* Ga4In3AsSb6 (space group #8), V_In^0 defect (site 1 of 3), supercell of 42 atoms: DFT (r2SCAN) mean outward relaxation of the nearest neighbours around the defect -0.481 Å, largest displacement magnitude among host-lattice atoms 0.507 Å
* Al2GaN2As (space group #156), V_As^0 defect (site 1 of 2), supercell of 48 atoms: DFT (r2SCAN) mean outward relaxation of the nearest neighbours around the defect -0.311 Å, largest displacement magnitude among host-lattice atoms 0.446 Å
* AlGa2PSb2 (space group #119), Ga_Sb^0 defect, supercell of 30 atoms: DFT (r2SCAN) mean outward relaxation of the nearest neighbours around the defect -0.148 Å, largest displacement magnitude among host-lattice atoms 0.305 Å
* Ni6HfSb (space group #123), V_Ni^0 defect (next to 8 Ni and 4 Sb), supercell of 32 atoms: DFT (r2SCAN) mean outward relaxation of the nearest neighbours around the defect -0.001 Å, largest displacement magnitude among host-lattice atoms 0.057 Å
* PdPtZrMg (space group #216), Pd_Zr^0 defect, supercell of 32 atoms: DFT (r2SCAN) mean outward relaxation of the nearest neighbours around the defect 0.054 Å, largest displacement magnitude among host-lattice atoms 0.119 Å
* Zn6Pt4La (space group #187), V_Zn^0 defect (12-fold site), supercell of 33 atoms: DFT (r2SCAN) mean outward relaxation of the nearest neighbours around the defect -0.039 Å, largest displacement magnitude among host-lattice atoms 0.149 Å
* CuCo7Ta3Ti (space group #156), Co_Ta^0 defect (next to 12 Co, 3 Ta and 1 Ti), supercell of 36 atoms: DFT (r2SCAN) (remark: doubtful) mean outward relaxation of the nearest neighbours around the defect -0.043 Å, largest displacement magnitude among host-lattice atoms 0.174 Å
* Rb2SeF4Br2 (space group I4/mmm), neutral Se vacancy, 36-atom cell: DFT (r2SCAN) mean outward relaxation of the nearest neighbours around the defect -0.017 Å, largest displacement magnitude among host-lattice atoms 2.292 Å
* ordered GaP0.125As0.5Sb0.375 (space group #160), V_Ga^0 defect (site 5 of 8), supercell of 48 atoms: DFT (r2SCAN) mean outward relaxation of the nearest neighbours around the defect -0.361 Å, largest displacement magnitude among host-lattice atoms 0.381 Å
* ordered Hf2Ge0.5Si0.5 (space group #97), Ge_Si^0 defect, supercell of 24 atoms: DFT (r2SCAN) mean outward relaxation of the nearest neighbours around the defect 0.018 Å, largest displacement magnitude among host-lattice atoms 0.030 Å
* AlZnPd4Zr2 (space group #164), V_Zn^0 defect, supercell of 72 atoms: DFT (r2SCAN) mean outward relaxation of the nearest neighbours around the defect -0.079 Å, largest displacement magnitude among host-lattice atoms 0.082 Å
* ordered InTa0.5Nb0.5N2 (space group #187), V_In^0 defect, supercell of 32 atoms: DFT (r2SCAN) mean outward relaxation of the nearest neighbours around the defect 0.127 Å, largest displacement magnitude among host-lattice atoms 0.140 Å
* GeO2 (germanium(IV) oxide) (space group #122), V_O^0 defect, supercell of 24 atoms: DFT (r2SCAN) mean outward relaxation of the nearest neighbours around the defect -0.271 Å, largest displacement magnitude among host-lattice atoms 0.445 Å
* AgAuSb (space group #216), V_Sb^0 defect, supercell of 24 atoms: DFT (r2SCAN) mean outward relaxation of the nearest neighbours around the defect 0.087 Å, largest displacement magnitude among host-lattice atoms 0.107 Å
* Mo2NbTa4C7 (space group #8), Mo_Ta^0 defect (site 3 of 4), supercell of 42 atoms: DFT (r2SCAN) mean outward relaxation of the nearest neighbours around the defect 0.030 Å, largest displacement magnitude among host-lattice atoms 0.157 Å
* Ga2ScLa (space group #123), V_La^0 defect, supercell of 32 atoms: DFT (r2SCAN) mean outward relaxation of the nearest neighbours around the defect -0.100 Å, largest displacement magnitude among host-lattice atoms 0.366 Å